Simulation summary

When the reaction Ga(CH3)3(g) + H* → Ga(CH3)2* + CH4(g) (exchange with a surface group; the two bonds swap partners) at a surface Ge atom on H/Ge(111) (cell cross-section 1.25 nm² parallel to the surface) is calculated with r²SCAN+rVV10, the transition-state interatomic distance of the Ga–Ge bond made in the reaction is 2.82 Å, the transition-state interatomic distance of the C–H bond made in the reaction is 1.62 Å, the R(Ga-C) in the transition-state geometry, bond broken is 2.15 Å, the R(Ge-H) in the transition-state geometry, bond broken is 1.86 Å and the lower bound on the TS imaginary frequency is 1016 cm⁻¹.